Task: estimate the r2SCAN meta-GGA result for Sr2IrPtN in P4/mmm.
Answer: CIE L* 76, redness (a*) 2, CIELAB yellow-blue coordinate b* -2 and CIELAB chroma C* 3